First-principles data

Mo1 Ti1(010) (Cmmm), t_film = 4.6 Å / DFT-PBEsol (remark: doubtful: it includes the strain energy of another functional's geometry) / surface energy per unit area 2.5 J/m^2
fluorite-type barium fluoride / HSE06@PBE / calculated widest DOS gap near the Fermi level E_F 8.666 eV / calculated gap between the highest occupied and lowest unoccupied levels 8.666 eV; vs lab value: band gap 10.59 eV (fluorite, low temperature)
Cd1 Mn1 Te2 (P-3m1) / DFT-PBEsol / frequency of the lowest Γ-point optical mode (negative values denote imaginary frequencies) 70.18 cm⁻¹
Al (Fm-3m), (001) surface, 6.0 Å film / DFT-PBEsol / DOS near E_F (about ±0.2 eV) 0.378 states/eV per atom
CuSnO2 (P4mm), sheet, 1 layer / PBE+D3 (remark: doubtful: it includes the strain energy of another functional's geometry) / enthalpy of formation -0.7 eV/atom
zinc silicon nitride (P21/c) / DFT-r2SCAN / frequency of the highest optical mode at Γ in the computed cell 927.6 cm⁻¹
yttrium tantalate(010) (P21/c), t_film = 7.4 Å / RPBE / calculated band gap E_g 3.6 eV; vs lab value: bulk YTaO4 (phase not stated): optical gap 5.2 eV (luminescence excitation spectrum)
HfZr3Pt4Ge4 (P-43m) / DFT-PBEsol / longitudinal sound speed in the polycrystalline material 4.743 km/s / transverse elastic wave velocity in the polycrystal 2.438 km/s / Debye temperature derived from elastic moduli 303.9 K
HfZrSeO5, sheet / DFT-PBE / calculated band gap E_g 0.7 eV
chromium tribromide (R-3), two-dimensional crystal, 2L / DFT-PBE / magnetic moment 0.8 μB/atom
Mo1 S3 Se1 W1 (P3m1) / HSE06@PBE / calculated widest DOS gap near the Fermi level E_F 1.226 eV / calculated gap between the highest occupied and lowest unoccupied levels 1.226 eV
Pb2HfTiO6 (P4mm) / DFT-HSE06 / calculated widest DOS gap near the Fermi level E_F 3.509 eV / calculated gap between the highest occupied and lowest unoccupied levels 3.509 eV
O4 Si1 Sn1 (I41/amd), neutral silicon-on-tin antisite defect (SiSn), relative to the pure elements, supercell of 36 atoms / MACE-MPA-0 (machine-learned potential) / energy of formation 0.1 eV
In3 N1 P2(11-20) (P3m1), t_film = 5.9 Å / DFT-PBEsol / conduction band minimum below the vacuum level 4.5 eV
Na2 O1 Se1 (P4/mmm), neutral selenium vacancy (VSe), 32-atom supercell / DFT-PBE / mean outward displacement of first-shell atoms from the defect site 0.135 Å / max. displacement of host atoms 0.176 Å
Al1 In1 O3(100) (C2/m), t_film = 12.6 Å / DFT-PBE / calculated band gap E_g 2.6 eV
NaLi3Nb4O12 (R3) / SevenNet-l3i5 (machine-learned potential) / bulk elastic modulus 94 GPa
Ga5As3Sb2 (Cm), (010) surface, 6.3 Å film / DFT-PBE / conduction band minimum below the vacuum level 4.6 eV
B20 CoSi (P213), (001) surface, 11.0 Å film / DFT-r2SCAN / surface energy per unit area 2.1 J/m^2
NaCl-type strontium oxide / DFT-PBEsol / unit cell dimension a 5.134 Å; vs lab value: a = 5.15 Å (rock salt)
N2 Ta1 W1(010) (Pmc21), t_film = 17.5 Å / DFT-PBE / vacuum work function 4.4 eV
Ge2 Ni1 Pd1(100) (Pmn21), t_film = 7.0 Å / DFT-r2SCAN (remark: doubtful: it includes the strain energy of another functional's geometry) / surface energy per unit area 1.4 J/m^2
Au2BrCl (I41md) / DFT-r2SCAN / transverse elastic wave velocity in the polycrystal 0.535 km/s / Debye temperature derived from elastic moduli 60.03 K
Ga1 In1 P1 Sb1 (P3m1) / DFT-PBEsol / calculated gap between the highest occupied and lowest unoccupied levels 0.000 eV
N5 Nb3 Ta2 (C2), arsenic at the nitrogen position (AsN) (site 1 of 3), x_As = 10% / DFT-HSE06 / calculated widest DOS gap near the Fermi level E_F 0.233 eV / calculated gap between the highest occupied and lowest unoccupied levels 0.233 eV
stishovite (silica) (P42/mnm), phosphorus at the oxygen position (PO), -3.6% biaxial strain in the (001) plane, 1/16 doping / DFT-PBE / total spin magnetic moment of the cell 1 μB / highest spin moment of any atom 0.292 μB
diamond cubic Si (Fd-3m) / GW (G₀W₀@PBE) / calculated band gap E_g 1.0 eV; vs lab value: band gap 1.12 eV (adamantine, 300 K)
Fe2 Hf1 Mg1 Re2 (Pm) / DFT-r2SCAN (remark: doubtful: it includes the strain energy of another functional's geometry) / enthalpy of formation 0.0 eV/atom
S1 Se1 W1, neutral tungsten vacancy (VW) in a sheet, relative to the pure elements, supercell of 36 atoms / PET-OMAD-S+D3(BJ) (machine-learned potential) / energy of formation 5.0 eV
I6 Pb1 Sn1 (R3) / rev-vdW-DF2 / volume per atom 42 Å³ per atom
Ag1 Cs2 Cu1 O2(010) (C2/m), t_film = 11.8 Å / revPBE / calculated direct band gap 1.242 eV
thallium chloride (Cmcm), bromine at the chlorine position (BrCl), 1 out of 12 / HSE06@PBE / calculated widest DOS gap near the Fermi level E_F 3.076 eV / calculated gap between the highest occupied and lowest unoccupied levels 3.076 eV; vs lab value: undoped TlCl (Pm-3m): band gap 3.22 eV (indirect)